DFT results

With r²SCAN+rVV10, we obtain for a neutral Al-on-Cu antisite in Cu2Al5 [R-3m, no. 166] (49-atom supercell, Al-rich conditions) (remark: doubtful) an E_f of 0.09 eV.

Calculations on a neutral Cu interstitial in La3CoGaS7 [P63] (24-atom cell, from the pure elements) with r²SCAN+rVV10 (remark: doubtful: it includes the strain energy of another functional's geometry) yield an E_f of 0.33 eV.